Simulation summary

r2SCAN+rVV10 run on CsPb₂PdBr₈ (P-1, triclinic) finished: mean atomic volume = 31.9 Å³/atom
r2SCAN+rVV10 run on BaSn₂Bi (Cmcm, orthorhombic) finished: 5d-projected local density of states at the Fermi level per eV per barium atom = 0.17, 5s-projected local density of states at the Fermi level per eV per tin atom = 0.048, 5p-projected local density of states at the Fermi level per eV per tin atom = 0.31, 6s-projected local density of states at the Fermi level per eV per bismuth atom = 0.032, 6p-projected local density of states at the Fermi level per eV per bismuth atom = 0.32
HSE06 run on CrTeI (P3m1) finished: theoretical minimum direct band gap = 1.68 eV, bandgap calculated with spin–orbit coupling (SOC) = 0.64 eV
r²SCAN run on L12 TmAl₃ finished: interband contribution to ε_2 at 3 eV = 22, interband contribution to ε_2 at 5 eV = 7.6
r2SCAN+rVV10 run on TlAg₃Br₂Cl₆ (C2/m, monoclinic) finished: magnetic moment per atom = 0.00 μ_B/atom
r2SCAN shifted to the HSE06 gap run on MgHfO3 (R-3) finished: refractive index in the long-wavelength limit = 1.90, optical dielectric constant = 3.59, index of refraction n for 589 nm light = 1.92, birefringence in the long-wavelength limit = 0.081, birefringence at 589 nm = 0.086, Abbe number = 52
r²SCAN run on Pt2ZnIn (I4/mmm) finished: Pt 5d PDOS per atom integrated over occupied states = 9.1, occupied Pt 5d band center relative to the Fermi level = -3.72 eV, Zn 3d PDOS per atom integrated over occupied states = 10, occupied Zn 3d band center relative to the Fermi level = -7.90 eV, In 5s PDOS per atom integrated over occupied states = 1.2, occupied In 5s band center relative to the Fermi level = -7.18 eV
r²SCAN run on Pb₂CoPuO₈ (P2/m, monoclinic) finished: effective mass of electrons = 0.90 m_e
r²SCAN run on IrCu₇Zn₃ (Cm, monoclinic) finished: intraband plasma frequency = 4.39 eV, v_F,rms = 5.31 ×10⁵ m/s, electrical resistivity times electron MFP = 14.4 ×10⁻¹⁶ Ω m², smallest principal plasma frequency = 3.54 eV, highest plasma frequency ω_p in any direction = 5.22 eV, figure of merit ρλ along the optimal transport axis = 10.5 ×10⁻¹⁶ Ω m²
r²SCAN run on MgCoGa₅ (P4/mmm, tetragonal) finished: DOS at E_F = 0.39 per eV per atom
r²SCAN run on Sc3HfCo4 (Pmmm) finished: formation enthalpy = -0.34 eV per atom
r²SCAN run on RhPd₂ (Immm, orthorhombic) finished: magnetization = 0.62 T, spin polarization at the Fermi level = -59 %